PET-OMat-S+D3(BJ) (machine-learned potential) run on Al2 S4 Sr1 in Cccm, Zn at the Al position (Zn_Al), 1 of 12 replaced finished: energy of substitution = 1.8 eV
rev-vdW-DF2+U+SOC run on Dy1 Ni2 P2 in I4/mmm finished: density of states within about 0.2 eV of the Fermi energy = 0.301 states/eV per atom, highest spin moment of any atom = 4.875 Bohr magnetons, maximum absolute local orbital moment = 2.184 Bohr magnetons
r2SCAN run on Co1 Fe1 Ni2 Ru3 in Amm2 (remark: doubtful) finished: heat of formation = 0.2 eV per atom
PET-OMat-S (machine-learned potential) run on Cu4GaP10 in R3m, Co substituting for Cu (6-fold site), 1 in 8 finished: energy of substitution = 0.3 eV
r2SCAN run on Ni1 O6 Ru1 Sr1 in P312 finished: density of states within about 0.2 eV of the Fermi energy = 0.425 states/eV per atom, spin polarisation of the electronic states near the Fermi level = 100 %, highest spin moment of any atom = 1.157 Bohr magnetons
r2SCAN run on ordered Ge0.7Si0.3 in Cm, Al at the Si position (Al_Si) (site 1 of 3), 1 of 9 replaced finished: a-axis lattice constant = 13.17 Å, lattice constant b = 3.959 Å, lattice constant c = 9.715 Å, mean distance between the dopant and its 4 nearest neighbours = 2.452 Å, ΔV/V (per-atom volumes) = 0.759 %
PBEsol+SOC run on RuPd7 in Fm-3m, Mn substituting for Ru, 1 in 4 (remark: doubtful) finished: total spin magnetic moment of the cell = 1.024 Bohr magnetons
SevenNet-l3i5 (machine-learned potential) run on Hf1 Rh6 Sb1 in P4/mmm, Ag at the Rh position (Ag_Rh) (site 2 of 2), 1 of 24 replaced finished: energy of substitution = 0.5 eV
PBEsol run on Ga2 Se3 in I41md, neutral Se vacancy (V_Se) (3-fold site), Ga-rich case, periodic cell with 40 atoms finished: defect formation enthalpy ΔH_f = 1.0 eV
r2SCAN+rVV10 run on trigonal Na3InCl6, Br at the Cl position (Br_Cl), 1 of 24 replaced (remark: doubtful: it includes the strain energy of another functional's geometry) finished: energy of substitution = 0.4 eV
r2SCAN run on CuGaBr4 in C2 finished: calculated band gap = 2.1 eV
HSE06 run on double perovskite Sr2AlTaO6 in Fm-3m, In at the Sr position (In_Sr), In doping level: 25% (remark: doubtful) finished: calculated width of the largest electronic gap close to E_F = 1.455 eV, total spin magnetic moment of the cell = 0.500 Bohr magnetons, highest spin moment of any atom = 0.260 Bohr magnetons
r2SCAN run on Rh3 V2 in Immm, (110) surface, 8.6-Å-thick slab finished: surface energy per unit area = 2.3 J/m^2
PET-OMat-S (machine-learned potential) run on Au1 Sb1 Sn1 in P213, S at the Sb position (S_Sb), 1 of 8 replaced finished: energy of substitution = -0.1 eV
r2SCAN run on Ir1 Sc4 Zn3 in P4/mmm, Ta at the Sc position (Ta_Sc), 1 of 16 replaced finished: density of states within about 0.4 eV of the Fermi energy = 0.552 states/eV per atom
PBEsol+DMFT run on Hf2 N3 V1 in P-3m1, neutral N vacancy (Vac_N) (next to 6 Hf), 24 atoms per supercell finished: largest paramagnetic-state d-shell local moment at long times = 1.975 Bohr magnetons, instantaneous d-shell moment (maximum over sites) = 2.432 Bohr magnetons
AM05 run on Ti2NbIn in Cmcm, (001) surface, 4.7 Å film (remark: doubtful: the cells may differ in a second way, such as a distortion that only some of them made, so their differences needn't come from the stated change) finished: density of states within about 0.2 eV of the Fermi energy = 1.309 states/eV per atom
HSE12 run on Ga1 Pt2 Zr2 in C2/c, (010) surface, 11.2-Å-thick slab (remark: doubtful: it includes the strain energy of another functional's geometry) finished: surface energy per unit area = 1.9 J/m^2
DD-RSH-CAM run on MgScAg2F7 in Imm2, Cl substituting for F (site 1 of 6), 1 in 28 finished: calculated width of the largest electronic gap close to E_F = 7.051 eV, calculated energy gap between occupied and unoccupied states = 7.051 eV
HSE06 run on Cu1 Pt2 Y1 in P4/mmm, neutral Pt vacancy (V_Pt), 32 atoms per supercell (remark: doubtful) finished: density of states within about 0.4 eV of the Fermi energy = 0.171 states/eV per atom
LAK run on As1 Ir4 Sb3 Te4 in P1 (remark: doubtful: it includes the strain energy of another functional's geometry) finished: mixing energy relative to IrAsTe and IrSbTe in the Pca21 structure = 18.19 meV per atom
r2SCAN run on Bi1 Ge1 Na1 Te3 in P3m1, neutral Bi vacancy (V_Bi), 24 atoms per supercell (remark: doubtful: the moment doesn't fit the electron count, so bands are partly filled on this k-mesh) finished: total spin magnetic moment of the cell = 0.565 Bohr magnetons, highest spin moment of any atom = 0.122 Bohr magnetons
PBEsol run on Ag6 Sb1 Sn1 in P-6m2 finished: density of states within about 0.4 eV of the Fermi energy = 0.278 states/eV per atom, G_VRH = 24.93 GPa, Hill-averaged Young's modulus = 69.06 GPa, highest phonon frequency at q = 0 for the cell used in the calculation = 158.7 1/cm, Poisson's ratio (Voigt–Reuss–Hill average) = 0.385, longitudinal sound velocity v_l (polycrystalline) = 3.647 km/s
SevenNet-0 (machine-learned potential) run on Ga1 P1, Bi at the P position (Bi_P), 1 of 16 replaced finished: energy of substitution = 1.2 eV